DFT results

We ran WC on CaLi2As2 (P-3m1) (on the lattice of CaCu2As2) and found that its density of states N(E) averaged over approximately E_F ± 0.2 eV is 0.752 states/eV per atom.